* alpha-MnAs [P63/mmc]: DFT-PBE net magnetic moment 1.40 μB/atom; vs experiment: saturation moment per atom 1.7 μB (NiAs type, extrapolated to 0 K, magnetization)